DFT results

crystal  system  theory  remark  correlation energy U [eV]
N on O's site in amorphous InGaZnO4 of low density (5.53 g/cm³)  at an O site originally bonded to Zn at 1.98 Å, In at 2.15 Å, In at 2.40 Å, In at 2.40 Å  HISS  a learned potential made the glass; not checked against measurements, and a related check on crystals missed; a single hole may be bound too weakly; one site in one model  -0.58